Simulation summary

crystal, symmetry, system, theory, remark, result
In4Sb3I3, P2/m, -, r²SCAN, -, DOS at the Fermi level 0.304 states/eV per atom
cubic IrSi2, Fm-3m, -, r²SCAN, -, DOS within ~0.2 eV of EF 0.320 states/eV per atom; average vF 8.628 10⁵ m/s
Li5TiP3, C2/c, -, rSCAN, doubtful: it includes the strain energy of another functional's geometry, E_f -0.88 eV/atom
tetragonal LaRh2As2, P4/nmm, +1.5% biaxial strain in the (001) plane, vdW-DF, -, DOS within ~0.2 eV of EF 0.854 states/eV per atom; total energy per atom referenced to zero strain 3.181 meV atom⁻¹; avg. in-plane stress (+ = tension) 1.499 GPa
Cu2PN2Br, P-6m2, -, SevenNet-l3i5 (machine-learned potential), doubtful: it relaxed to a cell whose proportions differ from the given one's by over 8%; without LO-TO splitting, highest Γ-point phonon frequency 871 cm^-1
rhombohedral FeCoSi4, R-3m, -2.4% uniaxial strain along [1-100], vdW-DF, -, volume 13.5 Å³/atom
cubic K2AuMnF6, Fm-3m, on the lattice of K2AgMnF6, LAK, -, net spin moment 0.40 μB per atom
Sc2SeTe2, -, two-dimensional crystal, PBEsol, -, VBM depth below vacuum 4.80 eV
cubic SnBi, Fm-3m, -, r²SCAN, -, density 8.645 g cm⁻³; mean NN distance 3.157 angstrom; a-axis length 6.314 angstrom; mean distance between the bismuth site and the 6 closest atoms 3.157 angstrom
rhombohedral PbZnSeTe, R3m, -, r²SCAN, -, volume 33.7 Å³/atom
trigonal ordered WSe1.5Te0.5, P3m1, -1% uniaxial strain along [11-20], optB88-vdW, doubtful, electron effective mass m* 0.50 m0
cubic NaW2O6, Fm-3m, -, PBE, doubtful: it includes the strain energy of another functional's geometry, E_f -2.25 eV/atom